## CdZn₃Se₄ (I-42m)
HSE06 hybrid DFT results
remark: doubtful: it includes the strain energy of another functional's geometry
ΔE_mix vs. P4/nmm ZnSe and P4/nmm CdSe: 23.78 meV atom⁻¹

## ZnCdSe2 (P-4m2)
r²SCAN+D4 results
remark: doubtful: the cell and its end members may not have kept one structure
ΔE_mix vs. P4/nmm ZnSe and P4/nmm CdSe: 67.15 meV atom⁻¹